First-principles data

crystal  space group  theory  density [g/cm^3]  energy relative to competing phases [meV per atom]  E_coh per atom [eV per atom]  total density of states (TDOS) at E_F [per eV per atom]
Al12Mg12Ca5  No. 217  r²SCAN  2.19  36  2.71  0.34
Y14N9S5  No. 166  r²SCAN  5.40  8  6.19  0.21